Simulation summary

Task: estimate the HSE06 ΔSCF on r²SCAN geometries result for a substitutional C impurity at the O site in rock-salt magnesium oxide (charge +4, atom: Mg with 5 O at 1.94 to 2.17 Å and 1 C at 2.14 Å, 2.1 Å from the defect) (remark: such values missed their lab check, which had only other elements; the frozen core may make Mg's shifts 10 to 20% too large).
Answer: core-level Mg 2p binding-energy shift (relative to the perfect crystal) 1.84 eV